First-principles data

We ran r2SCAN+rVV10 on layered hexagonal (held flat) AlN with B on 8.33% of the cation sites (clamped to the wurtzite phase's (0001) plane at 0% biaxial strain, one quasi-random Al44B4N48 cell) and found that its effective coordination number around Al is 3.5, its mean bond length around Al is 1.821 Å, its effective coordination number around B is 3.0, its mean bond length around B is 1.488 Å, its effective coordination number around N is 3.0 and its mean bond length around N is 1.750 Å.